First-principles data

Compound, Symmetry, Case, Method, Shear stress σs [GPa]
Mg₂GeZnS₄, P4mm, applied [100]–[001] shear of +1.5%, DFT (r2SCAN), 0.655